formula & space group & case & method & remark & result \\
\hline
ordered Hf$_{0.5}$Ti$_{0.5}$SeTe & Pm & biaxial ε$_{∥}$ = +1%, (100) plane & DFT (LDA) & - & density of states within about 0.2 eV of the Fermi energy 0.339 states/eV per atom \\
TaMoPd$_{10}$ & C2/m & - & DFT-PBEsol & - & lowest Γ-point phonon frequency excluding acoustic modes (imaginary reported as negative) 80.94 cm⁻¹ \\
MnIn$_{12}$ & Im$\bar{3}$ & - & DFT-HSE06 & doubtful & average volume per atom 25.7 Å³/atom \\
NiAl2S4 & C2/m & on the lattice of NiGa2S4 & HSE12 & - & max. atomic spin moment m$_{s}$ 1.590 μ_B \\
CsAuMgTe$_{2}$ & Cmme & - & MACE-MPA-0 (machine-learned potential) & - & compression modulus 17 GPa \\
ordered In$_{0.5}$Al$_{0.25}$Ga$_{0.25}$S & C2 & - & DFT-r2SCAN & - & average volume per atom 24.8 Å³/atom \\
hafnium disulphide & R$\bar{3}$m & -1% uniaxial strain parallel to [0001] & rev-vdW-DF2 & - & calculated minimum direct band gap 1.888 eV \\
MgCd$_{2}$Zn$_{3}$Se$_{6}$ & Cm & - & MACE-MPA-0+D3(BJ) (machine-learned potential) & - & Voigt–Reuss–Hill shear modulus 18.04 GPa; Young's modulus E in the Hill approximation 48.65 GPa; Poisson's ratio (Hill) 0.348; polycrystalline longitudinal elastic wave velocity v$_{l}$ 3.922 km/s; transverse wave speed c$_{T}$ in a polycrystalline solid 1.893 km/s; θ$_{D}$^el 215.9 K \\
Pb$_{2}$CaS$_{3}$ & P$\bar{3}$m1 & - & DFT (LDA) & - & effective mass of electrons 0.20 m_e \\
Ni$_{5}$Sn & Cmmm & - & DFT-HSE06 & doubtful: the cells may be in different spin or electronic states, so their differences needn't come from the stated change & average volume per atom 11.8 Å³/atom \\
BeZnTe$_{2}$ & Pmn2$_{1}$ & - & SG4 & - & average volume per atom 24.7 Å³/atom \\
RbSr$_{2}$TaO$_{5}$ & Immm & - & optB88-vdW & - & calculated minimum direct band gap 3.388 eV \\